First-principles data

amorphous InGaZnO4 of low density (5.53 g/cm³), Zn atom (bonded to 4 O at 1.94 to 2.04 Å) (the 3rd highest in coupling of 3 such), defect-free, quenched sample 1 by r2SCAN with semicore states (remark: such values missed their lab check; a learned potential made the glass) -> ⁶⁷Zn C_Q -24.3 MHz